{"formula": "V4AgGaC2", "sg": "P-6m2", "case": "(11-20) surface, 7.2 Å film", "xc": "HSE06", "remark": "doubtful: it includes the strain energy of another functional's geometry", "surface formation energy [J m⁻²]": 2.69}
{"formula": "TaNbCo5Ni", "sg": "P4/mmm", "case": "neutral Ni vacancy, 32-atom cell", "xc": "r2SCAN", "mean outward relaxation of the nearest neighbours around the defect [Å]": -0.022, "largest displacement of a host atom [Å]": 0.089}
{"formula": "Hf3Zr2SSe9", "sg": "P3m1", "case": "neutral Zr-on-Hf antisite (site 1 of 3), 45-atom cell", "xc": "optB88-vdW", "calculated largest energy gap near the Fermi level [eV]": 0.373, "calculated E_LUMO − E_HOMO [eV]": 0.373}
{"formula": "ZnLaSn", "sg": "I4/mmm", "xc": "r2SCAN+SOC", "atomic volume [Å^3/atom]": 26.5}
{"formula": "Ti₄ZrN₂", "sg": "R3̄m", "case": "neutral Ti-site vacancy (VTi) (site 1 of 2), 28-atom cell, from the pure elements", "xc": "PBEsol", "energy of formation [eV]": 3.34}
{"formula": "Sn₄HfSSe₉", "case": "two-dimensional crystal", "xc": "HISS", "remark": "doubtful", "CBM depth below vacuum [eV]": 5.48}
{"formula": "Tc2P3", "sg": "C2/m", "case": "neutral Tc vacancy (6-fold site), 30-atom cell, P-rich", "xc": "PBEsol", "energy of formation [eV]": 1.52}
{"formula": "MnAl12", "sg": "Im-3", "case": "Cr substituting for Al, 1 in 24", "xc": "SCAN", "largest on-site spin moment [Bohr magnetons]": 3.372}
{"formula": "GaBaLiP₂(1 0 0) slab", "sg": "C2/m", "case": "21.6 Å film", "xc": "r2SCAN+D3(BJ)-ATM", "ionization potential [eV]": 3.32}
{"formula": "ZnAu₁₁Ba", "sg": "P1̄", "case": "neutral N in an interstitial position (Nᵢ), 26-atom cell", "xc": "r2SCAN", "largest displacement of a host atom [Å]": 0.153}
{"formula": "CoNbB₂(0 1 0) slab", "sg": "Pnma", "case": "7.9 Å film", "xc": "rMS-RPBEl", "calculated band gap [eV]": 0.00}
{"formula": "Zn₄Cu₃Ru", "sg": "P4/mmm", "case": "neutral Ru-on-Zn antisite defect (RuZn), 32-atom cell, from the pure elements", "xc": "AM05", "remark": "doubtful: it includes the strain energy of another functional's geometry", "energy of formation [eV]": 1.07}